An O atom (bonded to 3 In and 1 Zn; 3.90 Å from the defect) at an O vacancy holding one H (charge +1; as H on metal; the missing O was bonded to 3 In and 1 Ga; nearest metals In at 2.2 Å, In at 2.2 Å, In at 2.3 Å, Ga at 2.4 Å and In at 3.1 Å) in amorphous In-Ga-Zn oxide (In:Ga:Zn = 4:1:1) was studied in DFT-r2SCAN (remark: such values missed their lab check; a learned potential made the glass), where its ¹⁷O quadrupolar coupling constant C_Q equals 1.53 MHz and its asymmetry parameter η of the electric field gradient tensor equals 0.40. An O atom (bonded to 2 In, 1 Ga and 1 Zn; 3.90 Å from the defect) at interstitial H (charge +1; as a hydroxyl; nearest metals In at 2.5 Å, In at 2.6 Å, In at 2.7 Å, In at 2.9 Å and In at 3.1 Å) in amorphous In-Ga-Zn-O (In:Ga:Zn = 10:1:1) was studied in DFT-r2SCAN (remark: such values missed their lab check; a learned potential made the glass; includes a lasting rearrangement of the glass), where its ¹⁷O quadrupolar coupling constant C_Q equals 2.68 MHz and its asymmetry parameter η of the electric field gradient tensor equals 0.51. Within HSE06 on r2SCAN geometries, an O atom (bonded to 4 In at 2.15 to 2.35 Å) in amorphous In-Ga-Zn-O (In:Ga:Zn = 2:1:2) (quenched, defect-free, sample ID 3) (remark: such values missed their lab check; a learned potential made the glass) is found to have a ¹⁷O quadrupolar coupling constant C_Q of -3.29 MHz. Within HSE06 on r2SCAN geometries, an O atom (bonded to 1 In and 3 Zn at 1.95 to 2.27 Å) (the higher in coupling of 2 such) in indium zinc oxide (amorphous, 1 In per 2 Zn) (quenched, defect-free, sample ID 2) (remark: such values missed their lab check; a learned potential made the glass) is found to have a ¹⁷O quadrupolar coupling constant C_Q of -2.34 MHz. An O atom (bonded to 4 In; to 3 In without the defect; 3.36 Å from the defect) at an O vacancy (charge +2; the missing O was bonded to 3 In and 1 Ga; nearest metals Ga at 2.1 Å, In at 2.2 Å, In at 2.6 Å, In at 2.6 Å and Ga at 3.3 Å) in indium gallium oxide (amorphous, 2 In per 1 Ga) was studied in DFT-r2SCAN (remark: such values missed their lab check; a learned potential made the glass), where its ¹⁷O quadrupolar coupling constant C_Q equals -1.69 MHz and its asymmetry parameter η of the electric field gradient tensor equals 0.05. Within r2SCAN with semicore states, an O atom (bonded to 3 In at 2.07 to 2.15 Å) in amorphous In-Ga-Zn-O (In:Ga:Zn = 4:2:3) (quenched, defect-free, sample ID 4) (remark: such values missed their lab check; a learned potential made the glass) is found to have a ¹⁷O quadrupolar coupling constant C_Q of 3.67 MHz. Within DFT-r2SCAN, an O atom (bonded to 4 Ga at 1.84 to 2.28 Å) in amorphous In-Ga-Zn oxide (In:Ga:Zn = 1:4:1) (defect-free, quenched sample 1) (remark: such values missed their lab check; a learned potential made the glass) is found to have a ¹⁷O quadrupolar coupling constant C_Q of 4.34 MHz and an asymmetry parameter η of the electric field gradient tensor of 0.44. An O atom (bonded to 1 In and 2 Ga; 3.45 Å from the defect) at an O vacancy (charge +2; the missing O was bonded to 2 In, 1 Ga and 1 Zn; nearest metals Ga at 2.2 Å, In at 2.3 Å, In at 2.6 Å, Zn at 3.7 Å and Zn at 3.7 Å) in underdense amorphous InGaZnO4 of density 5.53 g/cm³ was studied in HSE06 on r2SCAN geometries (remark: such values missed their lab check; a learned potential made the glass; includes a lasting rearrangement of the glass), where its ¹⁷O quadrupolar coupling constant C_Q equals 4.83 MHz. An O atom (bonded to 1 In and 2 Zn; 3.58 Å from the defect) at interstitial H (charge +1; as a hydroxyl; nearest metals Zn at 2.5 Å, In at 2.5 Å, Ga at 2.6 Å, Zn at 2.7 Å and Zn at 3.0 Å) in amorphous In-Ga-Zn oxide (In:Ga:Zn = 5:1:6) was studied in LAK on r2SCAN geometries (remark: such values missed their lab check; a learned potential made the glass; includes a lasting rearrangement of the glass), where its ¹⁷O quadrupolar coupling constant C_Q equals -4.82 MHz. Within HSE06 on r2SCAN geometries, an O atom (bonded to 1 Ga and 3 Zn; 3.62 Å from the defect) at an O vacancy holding one H (charge +1; as H on metal; the missing O was bonded to 1 In, 1 Ga and 1 Zn; nearest metals Ga at 1.8 Å, In at 2.1 Å, Zn at 2.5 Å, Ga at 2.8 Å and Zn at 3.4 Å) in amorphous In-Ga-Zn oxide (In:Ga:Zn = 1:2:1) (remark: such values missed their lab check; a learned potential made the glass) is found to have a ¹⁷O quadrupolar coupling constant C_Q of -3.73 MHz. An O atom (bonded to 4 Zn at 1.91 to 2.34 Å) in indium zinc oxide (amorphous, 1 In per 5 Zn) (quenched, defect-free, sample ID 2) was studied in DFT-r2SCAN (remark: such values missed their lab check; a learned potential made the glass), where its ¹⁷O quadrupolar coupling constant C_Q equals 2.89 MHz and its asymmetry parameter η of the electric field gradient tensor equals 0.58. An O atom (bonded to 1 Ga and 2 Zn at 1.81 to 2.01 Å) in gallium zinc oxide (amorphous, 1 Ga per 5 Zn) (quenched, defect-free, sample ID 2) was studied in LAK on r2SCAN geometries (remark: such values missed their lab check; a learned potential made the glass), where its ¹⁷O quadrupolar coupling constant C_Q equals 4.13 MHz.